First-principles data

Niobium at the scandium position in Sc2Zn3In3 (space group Pmmm) (25% Nb) was studied in optB88-vdW, where its density of states within about 0.4 eV of the Fermi level equals 0.384 states/eV per atom.
KPrTe4 (space group P4/nbm) was studied in PBEsol+SOC, where its density of states within about 0.4 eV of the Fermi level equals 1.096 states/eV per atom, its largest spin moment on one atom equals 1.903 μB and its largest orbital moment on one atom, in size equals 1.692 μB.
Bismuth at the tantalum position (site 4 of 4) in a sheet of Ta4WSe10 (1 in 8) was studied in vdW-DF2, where its density of states within about 0.4 eV of the Fermi level equals 0.465 states/eV per atom.
Sc4HfN4 (space group I4/m) was studied in r²SCAN, where its density of states within about 0.4 eV of the Fermi level equals 0.323 states/eV per atom.
Within rMS-RPBEl, the neutral copper interstitial in Ge5Si2C (space group Cmm2) (32-atom cell) is found to have a density of states within about 0.4 eV of the Fermi level of 0.183 states/eV per atom.
Within r²SCAN, VNi5 (space group Cmmm) is found to have a density of states within about 0.4 eV of the Fermi level of 1.082 states/eV per atom.
Within r²SCAN, lithium at the copper position in PtCu3 (space group Pm-3m) (1 in 24) is found to have a density of states within about 0.4 eV of the Fermi level of 0.443 states/eV per atom.
Within LDA, Au substituting for Pt in Ca2PtSi (space group R3m) (1 in 7) is found to have a density of states within about 0.4 eV of the Fermi level of 0.644 states/eV per atom.
Within PBEsol, platinum at the copper position in Pd5CuIn2 (space group Pbam) (1 in 4) is found to have a density of states within about 0.4 eV of the Fermi level of 0.576 states/eV per atom.
Mg2Ni3As (space group P6_3/mmc) was studied in r²SCAN, where its density of states within about 0.4 eV of the Fermi level equals 0.483 states/eV per atom.
CoNiB2 (space group C2/m) was studied in SG4, where its density of states within about 0.4 eV of the Fermi level equals 0.454 states/eV per atom.
ScSbS (space group P4/nmm) was studied in r²SCAN (remark: doubtful), where its density of states within about 0.4 eV of the Fermi level equals 0.060 states/eV per atom.
Within HSE06, Sc5Co2In4 (space group Pbam) is found to have a density of states within about 0.4 eV of the Fermi level of 0.395 states/eV per atom.
Within PBEsol, silver at the gold position (next to 5 Au and 6 Cu) in Au6Cu5 (space group Immm) (1 in 18) is found to have a density of states within about 0.4 eV of the Fermi level of 0.284 states/eV per atom.
Within rVV10, HfIrGa5 (space group P4/mmm) is found to have a density of states within about 0.4 eV of the Fermi level of 0.373 states/eV per atom.
Within r²SCAN, a neutral tantalum vacancy defect (site 2 of 2) in ZrTa3C4 (space group R-3m) (32-atom cell) is found to have a density of states within about 0.4 eV of the Fermi level of 0.234 states/eV per atom.